| Formula | Case | Method | ZPVE correction to ΔE$_{rxn}$ (separated products relative to separated reactants) [eV] |
|---|---|---|---|
| Si(110) with one H bonded to every outermost Si atom | etch step (*Si)SiF3 + F(g) → *Si• + SiF4(g) (F• breaking the last Si-Si back bond; once the site has reacted with 2 HF), 1.25 nm² surface cell | r2SCAN+rVV10 | 0.05 |